Compound & Symmetry & System & Method & Remark & Calculated band gap E$_g$ [eV] \\
\hline
C$_{12}$H$_{11}$Cl$_3$CoN$_6$ & P-1, No. 2 & under 2 GPa & RS-DDH & - & 4.69 \\
V$_3$Mn$_2$ReCo$_3$Pt$_3$ & P-1, No. 2 & - & GGA-PBEsol & doubtful & 0.00 \\
InAl5B2N8 & P3m1 & - & HSE06 hybrid DFT & - & 2.19 \\
La$_6$P$_3$As$_2$Bi & C2/m, No. 12 & - & HSE06 hybrid DFT & - & 0.00 \\